Calculated properties

## Ag4Ca2Ga3Mg [P-4m2]
BLYP results
density of states within about 0.2 eV of the Fermi level: 0.493 states/eV per atom

## LiZrCoSi [F-43m]
MACE-MPA-0+D3(BJ) (machine-learned potential) results
bulk modulus: 196 GPa

## Ga4Ta3 [Immm]
GGA-PBEsol results
density of states within about 0.2 eV of the Fermi level: 0.494 states/eV per atom

## H2SSr2 [P-3m1]
PET-MAD-S 1.6 (machine-learned potential) results
remark: without LO-TO splitting
highest zone-center phonon: 912 cm⁻¹